Simulation summary

Experiment gives BrCs (Pm-3m) a bulk modulus of 15.8 GPa.
Q: What does PET-MAD-S 1.6 (machine-learned potential) give for rock-salt BrCs?
A: The bulk modulus K is 10 GPa.